Task: estimate the optB88-vdW//rev-vdW-DF2 result for the reaction MoO2(acac)2* → MoO2(CH3C(O)CHC(CH2)O)(acac)* + H* on Mo(321) precovered with 16.2 B per nm² (1.67 nm² cell, acac: acetylacetonate) (remark: the same calculation in rev-vdW-DF2 missed its lab check on clean surfaces' barriers).
Answer: activation barrier relative to the adsorbed reactant 0.85 eV and transition-state energy relative to the gas-phase reactant -3.49 eV

Task: estimate the DFT (r2SCAN) result for a Zn atom (bonded to 4 O; 3.30 Å from the defect) at an O vacancy with one H 2.9 Å away (charge -1; as H on metal; the missing O was bonded to 2 In, 1 Ga and 1 Zn; the metals nearest to the vacant site are Ga at 1.6 Å, In at 1.9 Å, Zn at 2.3 Å, In at 2.3 Å and Zn at 3.0 Å) in amorphous In-Ga-Zn oxide (In:Ga:Zn = 2:1:1) (remark: not checked against measurements; a learned potential made the glass; it may ionize in a larger cell; metals trap two of the electrons, and in HSE06 such forms are almost never as stable as charge +1; without the cell's charged background, about 0.2 eV higher per unit of positive charge; with the core hole its sign may differ).
Answer: initial-state contribution to the Zn 1s binding energy shift from the average over Zn atoms in the defect-free film 0.05 eV and initial-state Zn 1s core-level binding energy shift relative to the same atom in the defect-free structure -0.03 eV

Task: estimate the harmonic transition-state theory on r²SCAN+rVV10//rev-vdW-DF2 result for the reaction PH3* → PH2* + H* on Rh(100) (remark: the same calculation in rev-vdW-DF2 missed its lab check on barriers; the saddle is mainly another motion than the bond's breaking).
Answer: base-10 logarithm of the forward reaction rate constant in s⁻¹ at 200 °C 12.2, base-10 logarithm of the forward reaction rate constant in s⁻¹ at 300 °C 12.2, base-10 logarithm of the forward reaction rate constant in s⁻¹ at 400 °C 12.2, 300 °C reverse rate constant per site at unit coverages, log10(k/s⁻¹) 3.1 and log10 of the reactive uptake coefficient per gas-surface collision at T = 300 °C 0.0

Task: estimate the binary-encounter-Bethe (BEB) theory on G0W0 levels//ωB97X-D3(BJ) result for gaseous RuClBr3 (name: tribromochlororuthenium) (remark: not checked against measurements).
Answer: rate coefficient for ionization by electron impact (Maxwell–Boltzmann distribution, k_BT_e = 2 eV) 6.8e-16 m³/s, rate coefficient for ionization by electron impact (Maxwell–Boltzmann distribution, k_BT_e = 3 eV) 5.5e-15 m³/s, rate coefficient for ionization by electron impact (Maxwell–Boltzmann distribution, k_BT_e = 5 eV) 3.5e-14 m³/s and rate coefficient for ionization by electron impact (Maxwell–Boltzmann distribution, k_BT_e = 10 eV) 1.7e-13 m³/s

Q: What does r²SCAN+rVV10 give for interstitial H near the interface of amorphous HfO2 on monolayer WS2 (6.0 Å into the amorphous HfO2 from interface 1, bonded to 1 O at charge +1, bonded to 2 Hf at charge -1) (remark: one site in one model; not converged with the cell's size; its depth differs with its charge; the same calculation in HSE06 missed its lab check)?
A: The effective U for charge state 0 is -2.97 eV.

Task: estimate the r²SCAN+rVV10 result for the removal of one surface atom as NO(g) on cubic-phase TaN (100) surface, bare before adsorption, with 5.2 × 10¹⁴ O atoms/cm² adsorbed (A = 0.77 nm² per surface cell) (remark: not checked against measurements; a rebuilt layer, which a real surface needn't reach; an upper bound; r2SCAN+rVV10's magnetism here may be an artefact; the starting surface has a lower form).
Answer: ΔE_removal at the most favorable site found, with any ligands drawn from the surface 8.79 eV

Q: What does DFT (r2SCAN) give for F at the Cu/rock-salt TaN coincidence interface (Cu(111) ∥ TaN(111), Ta-terminated) (solute coverage 1 atom per 0.72 nm², 13:9 coincidence cell, 13.9° rotation, TaN strained -2.3% and -2.3%) (remark: not checked against measurements; an idealized interface, with no sites tried inside the TaN; the partner has distorted; the conductor would break within itself first)?
A: The free-surface segregation energy of a substitutional solute in bulk copper, segregated to the TaN fracture surface (negative if bound) is -4.38 eV.

Task: estimate the DFT (PBEsol) result for Co diffusion along the Σ3 (111)[1-10] symmetric tilt grain boundary in fcc Cu (remark: the same calculation in r2SCAN missed its lab check).
Answer: [1-10] diffusion activation energy, migration plus any defect formation 2.36 eV, [11-2] diffusion activation energy, migration plus any defect formation 2.36 eV, activation energy in the easiest direction minus the bulk value 0.00 eV and segregation-corrected activation energy difference, Q_gb + E_seg − Q_bulk (easiest direction) 0.01 eV

Task: estimate the DFT (r2SCAN) result for an O atom (bonded to 2 In and 2 Zn; 3.90 Å from the defect) at an O vacancy (charge 0; the missing O was bonded to 3 In; nearest metals In at 1.8 Å, In at 1.9 Å, In at 2.2 Å, Zn at 3.4 Å and Zn at 3.5 Å) in amorphous In-Zn-O with In:Zn = 5:1 (remark: not checked against measurements; a learned potential made the glass; it may ionize in a larger cell; includes a lasting rearrangement of the glass; with the core hole its sign may differ).
Answer: initial-state contribution to the O 1s binding energy shift from the average over O atoms in the defect-free film -0.20 eV and initial-state O 1s core-level binding energy shift relative to the same atom in the defect-free structure -0.16 eV

Task: estimate the HSE06 on r²SCAN geometries result for an In atom (with a share of the trapped electrons; neighbours O at 2.17, 2.23, 2.31 and 2.34 Å; nearest metal Ga at 2.76 Å; 1.94 Å from the defect) at an O vacancy holding one H (charge -1; as H on metal; the missing O was bonded to 1 In and 2 Ga; nearest metals Ga at 1.7 Å, Ga at 1.9 Å, In at 1.9 Å, In at 3.2 Å and In at 3.3 Å) in amorphous In-Ga-O with In:Ga = 2:1 (remark: such values missed their lab check, which had only other elements; a learned potential made the glass; it may ionize in a larger cell; metals trap two of the electrons, and in HSE06 such forms are almost never as stable as charge +1; the sign means little, as η is near 1).
Answer: ¹¹⁵In quadrupolar coupling constant C_Q -235 MHz and electric-field-gradient (EFG) asymmetry η 0.92

Q: What does DFT (PBEsol) give for F hopping between interstitial positions in ZnTe (path: the lowest for long-range travel, charge -1) (remark: not checked against measurements)?
A: The E_mig is 0.77 eV, the activation volume for migration (positive when the barrier increases with pressure) is -0.9 Å3, the strain derivative of the migration barrier for biaxial strain in the (001) plane (tensile positive), minimum over orientations is -51 meV/%, the biaxial strain sensitivity of the activation energy for migration, (001) plane, tension positive, signed maximum over orientations is 29 meV/%, the minimum strain derivative of the migration barrier over orientations, uniaxial stress along [110] (tensile strain positive) is -65 meV/% and the highest change in migration barrier per unit tensile strain over all orientations, uniaxial stress along [110] is 15 meV/%.

Q: What does DFT (r2SCAN) give for Al-site As in AlN (μ_tot(q = +2) = 0 μB, μ_tot(q = +1) = 1 μB) (remark: one charge is never the lowest (negative U); such barriers missed their lab check, and real ones can be far lower)?
A: The Marcus activation energy for electron capture by the defect in charge state +2 is 0.10 eV, the classical activation energy for hole capture at charge +1, from the CC diagram is 0.51 eV and the Marcus barrier for hole capture in charge state +1 is 0.44 eV.

Q: What does DFT (r2SCAN) give for a Ga atom (bonded to 4 O; 3.67 Å from the defect) at an O vacancy holding one H (charge -1; as H on metal; the missing O was bonded to 1 In, 1 Ga and 1 Zn; nearest metals Ga at 1.6 Å, Zn at 1.7 Å, In at 2.5 Å, Zn at 3.2 Å and Ga at 3.2 Å) in amorphous indium gallium zinc oxide with an atomic ratio of In:Ga:Zn = 1:2:1 (remark: not checked against measurements; a learned potential made the glass; metals trap two of the electrons, and in HSE06 such forms are almost never as stable as charge +1; without the cell's charged background, about 0.2 eV higher per unit of positive charge; with the core hole its sign may differ)?
A: The initial-state contribution to the Ga 1s binding energy shift from the average over Ga atoms in the defect-free film is -0.14 eV and the initial-state Ga 1s core-level binding energy shift relative to the same atom in the defect-free structure is -0.12 eV.

Q: What does hybrid DFT (HSE06) give for N on O's site near the interface of amorphous Al2O3 on amorphous In3GaZn2O8 (6.9 Å into the amorphous In3GaZn2O8 from interface 1) (remark: one site in one model; shallow levels aren't counted; includes a wider rearrangement of the stack; a more oxidized form may be more stable)?
A: The preferred charge state for a Fermi level at the valence band top of amorphous In3GaZn2O8 is 5 e and the stable charge state with the Fermi level at the conduction band minimum of a-In3GaZn2O8 is -1 e.

Task: estimate the PW6B95-D3(BJ)//ωB97X-D3(BJ) result for the reactant complex of the gas-phase abstraction Al(CH3CH(CH3)O)(CH3)2 + Cl → Al(CH3C(CH3)O)(CH3)2 + HCl (spin doublet) (remark: not checked against measurements).
Answer: H_rel (298 K, separated reactants as zero) -196.6 kJ mol⁻¹

Task: estimate the r²SCAN ΔSCF on HSE06 geometries result for an O atom (bonded to 1 H at 0.97 Å, 2 Zn at 2.00 to 2.10 Å and 1 In at 2.24 Å; bonded to the added H; 2.6 Å into the amorphous InGaZnO4 from the interface) at an O vacancy with added H and F (charge +2; 0.9 Å into the amorphous InGaZnO4 from the interface) in a stack of SiO2 on InGaZnO4 (both amorphous, model 2) (remark: atoms' shifts narrowly missed their lab check; one small model of the interface).
Answer: O 1s chemical shift relative to the same atom in the absence of the defect 3.06 eV